Simulation summary

r2SCAN predicts that an O atom (bonded to 3 Ga; 2.73 Å from the defect) at an O vacancy holding one H (charge +1; as H on metal; the missing O was bonded to 1 In and 2 Ga; nearest metals Ga at 1.7 Å, In at 2.2 Å, Ga at 2.5 Å, Zn at 3.0 Å and Ga at 3.5 Å) in InGaZnO$_{4}$ (amorphous, low density, 5.53 g/cm³) (remark: not checked against measurements; a learned potential made the glass; without the cell's charged background, about 0.2 eV higher per unit of positive charge; with the core hole its sign may differ) has an O 1s binding energy shift in the initial-state approximation, relative to the O mean in the pristine film of 0.82 eV and an initial-state O 1s core-level binding energy shift relative to the same atom in the defect-free structure of 0.06 eV.